Computed values

| formula | space group | system | theory | result |
|---|---|---|---|---|
| Cd2SeTe | Pmm2 | neutral Cd vacancy (site 5 of 6), 24-atom cell | DFT-r2SCAN | calculated HOMO-LUMO gap 0.000 eV |
| monoclinic PtTe2 (platinum ditelluride) | C2/m, #12 | isolated sheet, 2L | GAM | density of states N(E) averaged over approximately EF ± 0.2 eV 0.311 states/eV per atom |